DFT results

Calculations on the short-circuited ZrN(111)/wz-Ga0.67Sc0.33N(0001)/ZrN(111) heterostructure with each electrode terminated by its N plane (rock-salt ZrN strained to fit a film 8 cation layers thick, ordered alloy with the less common cation in zigzag chains, sharp interfaces, single domain, polarized away from the interface in question) with r²SCAN+rVV10 (remark: not checked against measurements; an electrode reconstructed) yield a number of contacts per unit area between film N and electrode Zr atoms of 7.0 per nm², a d_min(N_film–Zr_electrode) of 2.08 Å, a mean contact distance between the film's nitrogen and the electrode's zirconium atoms of 2.08 Å, a number of contacts per unit area between film Ga and electrode Zr atoms of 14.1 per nm², a d_min(Ga_film–Zr_electrode) of 3.35 Å and a mean contact distance between the film's gallium and the electrode's zirconium atoms of 3.38 Å.